With PBE+D3(BJ), we obtain for O2SnZn (P4mm, #99) an average volume per atom of 17 Å³/atom.
With DFT (PBE), we obtain for a 2D form of HfSeTe (isotropic in-plane strain of +2%) an E_vac − E_CBM of 4.7 eV.
Calculations on cubic HfO3Sr (at 8 GPa) with DFT (PBEsol) (remark: doubtful) yield a m_h* (harmonic average over directions) of 1.208 mₑ.
Calculations on PtRu2 (P6_3/mmc, #194) (at the lattice parameters of Ru2Ni) with DFT (r2SCAN) yield a density of electronic states g(E) within roughly 0.2 eV on either side of the Fermi level of 0.939 states/eV per atom.
With DFT (PBE), we obtain for SnSiGe2 (P-4m2) a K_0 of 56 GPa.
With PET-OMat-S (machine-learned potential), we obtain for Al2Ga2O8Si (C2/m, #12) (+1.6% uniaxial strain parallel to [100]) an average volume per atom of 10 Å³/atom.
Calculations on Zr3Ge3N8 (R3) (+2.4% biaxial strain in the (0001) plane) with HSE06@PBE yield a theoretical VBM–CBM gap of 2.0 eV.
Calculations on Al5As3InP3 (Cm, #8) with DFT (r2SCAN) yield a m_h* (harmonic average over directions) of 0.294 mₑ.